## Co-for-Ni substitution at the (101) twin boundary of MnP-structure NiSi, number of solute atoms per unit GB area = 0.99 nm⁻²
r2SCAN meta-GGA results
remark: not checked against measurements; a lower structure may exist; the solute's site lies off the boundary plane
most-stable-site segregation energy, bulk NiSi same-site reference, negative when bound: 0.08 eV